DFT results

* Fe2CoNi in P4/mmm, +1% biaxial strain in the (001) plane: MEAM (force field) energy relative to the unstrained cell 1.446 meV/atom, mean in-plane stress, positive in tension 1.937 GPa
* VTa2NbC4 in Pmm2, -2.25% axial strain in the [100] direction: DFT (r2SCAN) energy relative to the unstrained cell 8.882 meV/atom, uniaxial stress, positive in tension -11.45 GPa
* L12 Fe3Ge, uniaxial [110] strain of -1.5%, laterally clamped: PET-OMat-S (machine-learned potential) energy relative to the unstrained cell 2.355 meV/atom, uniaxial stress, positive in tension -4.309 GPa
* IrCo4Ni2 in Cm, shear strain of +5.4% between the [100] and [010] directions: PET-OMat-S (machine-learned potential) energy relative to the unstrained cell 8.111 meV/atom, shear stress 4.181 GPa
* In2AlPAs2 in Imm2, shear strain of +3% between the [010] and [001] directions: rev-vdW-DF2 energy relative to the unstrained cell 2.996 meV/atom, shear stress 1.218 GPa
* In2AlN3 in Cmc21, -1% axial strain in the [010] direction: DFT-PBEsol energy relative to the unstrained cell 0.919 meV/atom, uniaxial stress, positive in tension -1.944 GPa
* Co3Sn3Si in Cm, -1% biaxial strain in the (001) plane: PET-OMAD-S (machine-learned potential) energy relative to the unstrained cell 1.859 meV/atom, mean in-plane stress, positive in tension -1.881 GPa
* PZO in P4mm, (001) biaxial strain, ε = -0.75%: DFT (LDA) energy relative to the unstrained cell 1.119 meV/atom, mean in-plane stress, positive in tension -1.671 GPa
* GeSi2N4 in Cc, -3% biaxial strain in the (001) plane, other dimensions held: GFN1-xTB (tight binding) energy relative to the unstrained cell 28.66 meV/atom, mean in-plane stress, positive in tension -14.99 GPa
* 4H-zinc sulphide, (0001) biaxial strain, ε = -2.25%: DFT-PBEsol energy relative to the unstrained cell 10.37 meV/atom, mean in-plane stress, positive in tension -3.767 GPa
* SnMgO2 in P21/m, (001) biaxial strain, ε = -0.5%: PET-OMAD-S (machine-learned potential) energy relative to the unstrained cell 0.132 meV/atom, mean in-plane stress, positive in tension -0.208 GPa
* Pt2Cu3Al5 in P4/mmm, +0.75% biaxial strain in the (001) plane: EAM (force field) (remark: doubtful: it relaxed to a cell whose proportions differ from the given one's by over 8%) energy relative to the unstrained cell 0.586 meV/atom, mean in-plane stress, positive in tension 0.846 GPa
* BiTaSe4, sheet, in-plane uniaxial ε = -0.5%, ⊥ shortest lattice translation: PET-OMat-S (machine-learned potential) energy relative to the unstrained cell 0.153 meV/atom, uniaxial stress, positive in tension -0.228 N/m
* ordered PbS0.25Se0.75 in P4/mmm, uniaxial [001] strain of -4.5%, laterally clamped: DFT-PBE (remark: doubtful) energy relative to the unstrained cell 27.49 meV/atom
* CaLu2ZrCu4 in R-3m, -1.5% axial strain in the [0001] direction: MACE-MPA-0 (machine-learned potential) energy relative to the unstrained cell 1.031 meV/atom, uniaxial stress, positive in tension -1.123 GPa
* chalcopyrite CuGaTe2 in I-42d, -0.8% biaxial strain in the (001) plane: DFT-PBE energy relative to the unstrained cell 0.737 meV/atom, mean in-plane stress, positive in tension -0.539 GPa